Computed values

amorphous Hf2Si2O5N2, reaction Si-N + HBr → Si-Br + H-N of one molecule with one Si-N bond, at one 1.69 Å bond picked for a low transition state, with the attacked Si bonded to 3 O and 1 N, and the leaving N to 1 Si and 3 Hf at angles of 95°, 97° and 138° to the bond by PBE0-D3(BJ) on r2SCAN+rVV10 geometries (remark: a learned potential made the glass) => computed gap of the cell at Γ (before the molecule comes) 4.96 eV
Al3O3N in the amorphous state, reaction Al-O + H2 → Al-H + H-O of one molecule with one Al-O bond, at one 1.84 Å bond picked as typical, with the attacked Al bonded to 3 O and 1 N, and the leaving O to 3 Al at angles of 112° and 141° to the bond by PBE0-D3(BJ) on r2SCAN+rVV10 geometries (remark: a learned potential made the glass) => computed gap of the cell at Γ (before the molecule comes) 5.61 eV
hydrogenated amorphous carbon with 36 atomic percent hydrogen (simulated as C96H54), reaction C-C + HBr → C-Br + H-C of one molecule with one C-C bond, at one 1.58 Å bond picked for a low transition state, with the attacked C bonded to 1 H and 2 C, and the leaving C to 4 C at angles of 91°, 113° and 133° to the bond by PBE0-D3(BJ) on r2SCAN+rVV10 geometries (remark: the glass is a bond-switching model) => computed gap of the cell at Γ (before the molecule comes) 3.67 eV, computed gap of the cell at Γ (with the molecule beside it, before it reacts) 3.68 eV
amorphous SiOCN with 11% H (modelled as Si40O40N18C10H14), reaction Si-O + H2S → Si-SH + H-O of one molecule with one Si-O bond, at one 1.62 Å bond picked as typical, with the attacked Si bonded to 3 O and 1 N, and the leaving O to 2 Si at an angle of 120° to the bond by PBE0-D3(BJ) on r2SCAN+rVV10 geometries (remark: the glass is a bond-switching model) => computed gap of the cell at Γ (before the molecule comes) 6.67 eV, computed gap of the cell at Γ (with the molecule beside it, before it reacts) 6.25 eV